| compound | method | remark | result |
|---|---|---|---|
| KTa$_{0.25}$Sb$_{0.75}$O$_{3}$–KTaO$_{3}$ heterointerface (substrate: SrTiO$_{3}$(001)) | a dielectric-dependent hybrid+SOC | this method failed a lab check: barrier for electrons | E$_{c}$(KTaO$_{3}$) - E$_{c}$(KTa$_{0.25}$Sb$_{0.75}$O$_{3}$) 0.634 eV |
| Si0.96875Ge0.03125/Ge on Ge(001) | HSE06+SOC | - | E$_{c}$(Ge) - E$_{c}$(Si$_{0.96875}$Ge$_{0.03125}$) 0.748 eV; E$_{v}$(Si$_{0.96875}$Ge$_{0.03125}$) - E$_{v}$(Ge) -0.492 eV; calculated band gap of Si$_{0.96875}$Ge$_{0.03125}$ 0.460 eV; calculated band gap of Ge 0.716 eV |
| In$_{0.1875}$Al$_{0.625}$Ga$_{0.1875}$As$_{0.375}$P$_{0.625}$–GaAs$_{0.8125}$P$_{0.1875}$ heterointerface (substrate: GaAs(001)) | HSE06+SOC | - | E$_{c}$(GaAs$_{0.8125}$P$_{0.1875}$) - E$_{c}$(In$_{0.1875}$Al$_{0.625}$Ga$_{0.1875}$As$_{0.375}$P$_{0.625}$) 0.00432 eV; E$_{v}$(In$_{0.1875}$Al$_{0.625}$Ga$_{0.1875}$As$_{0.375}$P$_{0.625}$) - E$_{v}$(GaAs$_{0.8125}$P$_{0.1875}$) -0.532 eV; calculated band gap of In$_{0.1875}$Al$_{0.625}$Ga$_{0.1875}$As$_{0.375}$P$_{0.625}$ 1.99 eV; calculated band gap of GaAs$_{0.8125}$P$_{0.1875}$ 1.46 eV |
| Ge–In$_{0.1875}$Ga$_{0.8125}$As$_{0.0625}$P$_{0.9375}$ heterointerface (substrate: Ge(110)) | HSE06+SOC | this method failed a lab check: barrier for electrons | E$_{c}$(In$_{0.1875}$Ga$_{0.8125}$As$_{0.0625}$P$_{0.9375}$) - E$_{c}$(Ge) 0.225 eV |